DFT results

## Sr₅BaO₆(010) [C2/m], d_slab = 11.0 Å
rigid-ion Morse (force field) results
surface formation energy: 1.13 J/m^2

## ZnIr₂Hf(110) [Fm3̄m], d_slab = 8.8 Å
r2SCAN results
vacuum work function: 4.56 eV

## ordered Ta₀.₇₅Nb₀.₂₅Pd₂ [Immm]
PET-OMAD-S (machine-learned potential) results
V/N: 15.5 A^3/atom

## SrPt5Sb [P-1]
PBEsol results
density of states N(E) averaged over approximately E_F ± 0.4 eV: 0.630 states/eV per atom

## Sn₃GeSSe₇ [Cm], Sb substituting for Se (Sb_Se) (site 6 of 7), 1-in-21 replacement
r²SCAN+D3(BJ) results
energy of substitution: 1.90 eV

## TiGeO₄ [I4̄m2]
HSE06 results
V/N: 10.9 A^3/atom

## Zr₂ThO₆ [C2/m]
SG4 results
remark: doubtful
directional harmonic mean hole mass ⟨1/m_h*⟩⁻¹: 1.231 m₀

## Ni₃Pt₂Co₃ [P4̄m2], neutral Pt on the Ni site (Pt_Ni) (next to 4 Co, 4 Ni and 4 Pt), 32-atom simulation cell
r²SCAN+rVV10 results
density of states N(E) averaged over approximately E_F ± 0.4 eV: 0.790 states/eV per atom
spin polarization near the Fermi level: -65.16 %
M_tot per cell: 36.57 Bohr magnetons
largest atomic spin magnetic moment: 2.147 Bohr magnetons

## Cu₄RhTa [F4̄3m]
HSE06 results
computed VBM–CBM gap: 0.00 eV

## WMoAl10 [P312], Cd substituting for Al (site 1 of 5), 1 in 30
PET-OMat-S (machine-learned potential) results
energy of substitution: 1.39 eV

## Ga₄Au₂Sc₃ [C2/m]
r2SCAN results
unit cell dimension a: 10.12 Å
cell length b: 4.374 Å
cell length c: 8.155 Å
D_calc: 8.201 g cm⁻³
nearest-neighbor distance averaged over all atoms: 2.652 Å
angle β between the conventional lattice vectors a and c: 115.1 deg

## GaPdSc [P6̄2m]
PET-OMat-S (machine-learned potential) results
V/N: 17.6 A^3/atom